Calculated properties

Task: estimate the r²SCAN+rVV10 result for a surface Cu atom (bonded to 9 Cu, and to N of the adsorbate; 0.2 Å above the adsorbate-free surface's top heavy atom; one of 4 alike) beside the adsorbed product of the step Ti(NMe2)3* → Ti(NMe2)2* + NMe2* (earlier: Ti(NMe2)4 dissociates at its bond to NMe2) on bare Cu(111) slab (areal coverage of 1.14 per square nanometer) (remark: the product may have lower forms).
Answer: min. Cu-Cu bond distance 2.50 Å, largest bonded Cu–Cu distance 2.68 Å and substrate–adsorbate bond distance d(Cu–N) 2.02 Å